## CaMg2N2 (P-3m1)
PET-OMAD-S (machine-learned potential) results
G_VRH: 77.75 GPa
Young's modulus (Voigt–Reuss–Hill average): 188.4 GPa
elastic tensor component C11: 225.5 GPa
elastic tensor component C12: 69.18 GPa
elastic tensor component C13: 58.19 GPa
elastic tensor component C33: 170.1 GPa

## Ru2P3 (P63/mmc)
DFT-PBEsol results
electronic DOS in a window of about ±0.2 eV centered on the Fermi energy: 0.624 states/eV per atom